[r2SCAN meta-GGA] O vacancy with added H near the amorphous Al2O3/amorphous InGaZnO4 interface, 2.0 Å from interface 2 on the amorphous Al2O3 side (remark: one site in one model; a lower structure may be missing; the passivant doesn't stay bonded at the defect; a nearby site is lower; a lower state of another sort isn't counted; includes a wider rearrangement of the stack; not checked against measurements): H binding energy relative to interstitial H 5.2 Å into a-Al2O3, positive if bound, EF at the VBM of a-InGaZnO4 = 0.00 eV, energy to release H to an interstitial site 5.2 Å into amorphous Al2O3, Fermi level at mid-gap of amorphous InGaZnO4 = 0.00 eV, energy to release H to an interstitial site 5.2 Å into amorphous Al2O3, Fermi level at the CBM of amorphous InGaZnO4 = 0.00 eV